PW91 run on HfO2 (space group P42/nmc), (100) surface, 9.0 Å film finished: electron affinity (EA) = 1.77 eV; vs observed: HfO2 (phase not stated): electron affinity = 2.5 eV
PBEsol run on ordered Hf0.5Zr0.5O2, (010) surface slab, about 10 Å thick (on the ordered crystal's own axes), with S for the outermost O finished: average nearest-neighbor distance = 2.169 angstrom, vertical height h between the lowest and highest atoms = 9.926 angstrom, substituent–host nearest-neighbor distance in the film = 2.595 angstrom
r2SCAN+rVV10 run on beta-cristobalite SiO2 (space group I-42d), V_{Si}⁰, 24-atom cell, O-rich (remark: doubtful: it includes the strain energy of another functional's geometry) finished: energy of formation = 7.25 eV
WC run on GeSi2N4 (space group P21/m), (010) surface, 5.9 Å film finished: electron affinity (EA) = 4.42 eV